## ε-FeSi (P2₁3)
HSE06 results
calculated largest eigenvalue gap in the neighborhood of the Fermi level: 1.477 eV
calculated gap between the highest occupied and lowest unoccupied levels: 1.477 eV
measured: band gap 0.06 eV (ε, B20)

## stannite Cu₂CdSnS₄
HSE06 results
remark: doubtful
calculated largest eigenvalue gap in the neighborhood of the Fermi level: 1.189 eV
measured: band gap 1.39 eV (tetragonal)

## trigonal CsRbCd₂P₂ (P3̄m1), Sb_P defect, 1 out of 8
r2SCAN results
calculated largest eigenvalue gap in the neighborhood of the Fermi level: 0.445 eV
calculated gap between the highest occupied and lowest unoccupied levels: 0.445 eV

## In3GaAl2Sb6 (P2)
mBJ results
calculated largest eigenvalue gap in the neighborhood of the Fermi level: 0.845 eV
calculated gap between the highest occupied and lowest unoccupied levels: 0.845 eV

## Hf₄ZrS₈Te₂, P_S defect (site 2 of 4) in a sheet, 1 out of 24
HSE06 results
calculated largest eigenvalue gap in the neighborhood of the Fermi level: 0.507 eV
calculated gap between the highest occupied and lowest unoccupied levels: 0.000 eV

## orthorhombic HgZnSe₂ (Pmn2₁), neutral V_Se defect (next to 1 Hg and 3 Zn), 32-atom supercell
GW (G₀W₀@r2SCAN) results
calculated largest eigenvalue gap in the neighborhood of the Fermi level: 1.144 eV
calculated gap between the highest occupied and lowest unoccupied levels: 1.144 eV

## Sn3Ge5Se5Te3 (Pm)
HSE06 results
calculated largest eigenvalue gap in the neighborhood of the Fermi level: 0.987 eV
calculated gap between the highest occupied and lowest unoccupied levels: 0.987 eV

## monoclinic Sr₄Bi₂O (P2₁/m), neutral V_Sr defect (site 3 of 3), 28-atom supercell
PBEsol results
calculated largest eigenvalue gap in the neighborhood of the Fermi level: 0.359 eV
calculated gap between the highest occupied and lowest unoccupied levels: 0.359 eV